Calculated properties

Mn on the Zr site in Zr4Co7Ge6 (Im-3m) (12.5% Mn) was studied in PBEsol+DMFT, where its largest lasting magnetic moment of any d shell in the paramagnetic regime equals 3.552 Bohr magnetons and its largest equal-time local magnetic moment of any d shell equals 3.702 Bohr magnetons.